Calculated properties

transition-state theory on HSE06-D3(BJ)//r2SCAN+rVV10 gives the reaction CH3* + H* → CH4(g) (recombinative desorption) at an atom of a step's edge and the lower terrace's nearest (C-CH3 and Si-H) on otherwise H-terminated 4H-SiC(0001) with bilayer steps (2.62 nm² cell) (remark: r2SCAN+rVV10 missed its lab check on barriers; a state with two lone dangling bonds may have a lower, spin-polarized form) a log10 of the rate constant of crossing the barrier in s⁻¹ (1100 °C) of 3.5, a log10 of the rate constant of crossing the barrier in s⁻¹ (1350 °C) of 5.4 and a log10 of the rate constant of crossing the barrier in s⁻¹ (1600 °C) of 6.8.

transition-state theory on RPBE//r2SCAN+rVV10 predicts that the reaction Cl* + H* → HCl(g) (recombinative desorption) at facing atoms of two dimer rows (Ge-Cl and Ge-H) on otherwise unpassivated Si(001)-(2×1) (2.36 nm² cell) (remark: r2SCAN+rVV10 missed its lab check on barriers; a state with two lone dangling bonds may have a lower, spin-polarized form; the products lie above the transition state) has a log10 of the rate constant of crossing the barrier in s⁻¹ (400 °C) of 5.6, a log10 of the rate constant of crossing the barrier in s⁻¹ (600 °C) of 7.4, a log10 of the rate constant of crossing the barrier in s⁻¹ (800 °C) of 8.5 and a log10 of the rate constant of crossing the barrier in s⁻¹ (1000 °C) of 9.3.

transition-state theory on ωB97M-V//r2SCAN+rVV10 gives the reaction Hf-O-H* + LaCp3 → Hf-O-La(C5H5)2* + CpH (next cycle's ligand exchange; following O-H* + HfCl4 → O-HfCl3* + HCl and then O-HfCl3* + H2O → O-HfCl2(OH)* + HCl and then O-HfCl2(OH)* + H2O → O-HfCl(OH)2* + HCl and then O-HfCl(OH)2* + H2O → O-Hf(OH)3* + HCl; the grafted Hf is bonded to one O and one OH of the surface) on SiO2(101) surface (α-cristobalite) bearing 4.9 OH/nm² as single silanols (1.63 nm² cell) (remark: r2SCAN+rVV10 missed its lab check on barriers; the products lie above the transition state) a log10 of the rate constant of crossing the barrier in s⁻¹ (from the adsorbed state, 100 °C) of 0.8, a log10 of the rate constant of crossing the barrier in s⁻¹ (from the adsorbed state, 200 °C) of 3.3, a log10 of the rate constant of crossing the barrier in s⁻¹ (from the adsorbed state, 300 °C) of 4.9 and a log10 of the rate constant of crossing the barrier in s⁻¹ (from the adsorbed state, 400 °C) of 6.0.

transition-state theory on rev-vdW-DF2//r2SCAN+rVV10 gives the reaction SiHCl3(g) → SiHCl2* + Cl* (dissociative adsorption) at two neighbouring rebonded atoms at a step's foot (bare Si and bare Si) on otherwise H-passivated Si(001)-2×1 surface with rebonded SB steps (4.73 nm² cell) (remark: r2SCAN+rVV10 missed its lab check on barriers; a barrierless path may exist; a lower path may exist) a log10 of the rate constant of crossing the barrier in s⁻¹ (from the adsorbed state, 800 °C) of 11.9 and a log10 of the rate constant of crossing the barrier in s⁻¹ (from the adsorbed state, 1000 °C) of 12.0.

transition-state theory on r2SCAN+rVV10 predicts that the reaction N-W(NtBu)2(NMe2)* + NH3 → N-W(NtBu)2(NH2)* + HNMe2 (co-reactant's ligand exchange; following N-H* + W(NtBu)2(NMe2)2 → N-W(NtBu)2(NMe2)* + HNMe2; the grafted W is bonded to one NH of the surface) on β-Si3N4(0001) surface with 6.0 NH2/nm² and 6.0 NH/nm² (1.50 nm² cell) (remark: this method missed its lab check on barriers) has a log10 of the rate constant of crossing the barrier in s⁻¹ (from the adsorbed state, 300 °C) of 4.3 and a log10 of the rate constant of crossing the barrier in s⁻¹ (from the adsorbed state, 400 °C) of 5.6.

transition-state theory on RPBE//r2SCAN+rVV10 gives the etch step (*NH)2(*O)Si(OH) + HCl(g) → (*NH)(*O)SiCl(OH) + *NH2 (HCl breaking the Si-N back bond) on amorphous Si2N2O surface bearing 1.7 NH2 groups, 3.4 OH groups and 3.4 NH groups per square nanometer (at the Si that starts bonded to O at 1.62, O at 1.66, N at 1.70 and N at 1.73 Å, whose 1.73 Å bond breaks, 1.18 nm² cell) (remark: r2SCAN+rVV10 missed its lab check on barriers; a higher saddle may lie on the way; a proton is already shared or passed in the adsorbed state; its edge-sharing tetrahedra may be unusually reactive; one patch of a glass that a learned potential made; one site of one small amorphous model; the saddle covers only a later part of the step; the surface is metastable, as it has a lower form) a log10 of the rate constant of crossing the barrier in s⁻¹ (from the adsorbed state, 25 °C) of -2.8 and a log10 of the rate constant of crossing the barrier in s⁻¹ (from the adsorbed state, 250 °C) of 3.8.

transition-state theory on HSE06-D3(BJ)//r2SCAN+rVV10 gives the reaction O-TaCl4* + H2O → O-TaCl3(OH)* + HCl (co-reactant's ligand exchange; following O-H* + TaCl5 → O-TaCl4* + HCl; the grafted Ta is bonded to one O and one OH of the surface) on amorphous InGaZnO4 with 6.9 OH per nm² (1.16 nm² cell) (remark: r2SCAN+rVV10 missed its lab check on barriers; a higher saddle may lie on the way; one patch of a glass that a learned potential made; other bonds change too) a log10 of the rate constant of crossing the barrier in s⁻¹ (from the adsorbed state, 100 °C) of -2.7, a log10 of the rate constant of crossing the barrier in s⁻¹ (from the adsorbed state, 200 °C) of 0.9, a log10 of the rate constant of crossing the barrier in s⁻¹ (from the adsorbed state, 300 °C) of 3.3 and a log10 of the rate constant of crossing the barrier in s⁻¹ (from the adsorbed state, 400 °C) of 5.0.

transition-state theory on rev-vdW-DF2//r2SCAN+rVV10 gives the reaction O-H* + (O)2Hf(C5H5)(NMe2)* → (O)3Hf(C5H5)* + HNMe2 (later ligand exchange; following O-H* + HfCp(NMe2)3 → O-Hf(C5H5)(NMe2)2* + HNMe2 and then O-H* + O-Hf(C5H5)(NMe2)2* → (O)2Hf(C5H5)(NMe2)* + HNMe2; the grafted Hf is bonded to three O of the surface) on hydroxylated monoclinic HfO2(-111) with 2.3 terminal and 2.3 bridging OH/nm² (1.31 nm² cell) (remark: r2SCAN+rVV10 missed its lab check on barriers; the products lie above the transition state) a log10 of the rate constant of crossing the barrier in s⁻¹ (100 °C) of -3.1, a log10 of the rate constant of crossing the barrier in s⁻¹ (200 °C) of 0.4, a log10 of the rate constant of crossing the barrier in s⁻¹ (300 °C) of 2.6 and a log10 of the rate constant of crossing the barrier in s⁻¹ (400 °C) of 4.2.

transition-state theory on r2SCAN+rVV10 predicts that the etch step *NbCl3 + *Cl → NbCl4(g) (the Nb is an adatom, and takes Cl from the terrace) on Nb(110) with 0.8 Cl per nm² on its terrace (1.23 nm² cell) (remark: not checked against measurements; a higher saddle may lie on the way; the products lie above the transition state) has a log10 of the rate constant of crossing the barrier in s⁻¹ (25 °C) of 5.1, a log10 of the rate constant of crossing the barrier in s⁻¹ (250 °C) of 8.3 and a log10 of the rate constant of crossing the barrier in s⁻¹ (600 °C) of 10.0.